First-principles data

Q: What does PBEsol on HSE06 geometries give for the Lu-Ta pair (Lu_{Hf}–Ta_{Hf}) in m-HfO₂ (+1 charge state, S = 1/2, symmetry close to C1)?
A: The total spin-up minus spin-down population of the Hf atoms is -0.04 electrons, the total spin-up minus spin-down population of the Lu atoms is 0.01 electrons, the total spin-up minus spin-down population of the O atoms is 1.04 electrons and the total spin-up minus spin-down population of the Ta atoms is 0.00 electrons.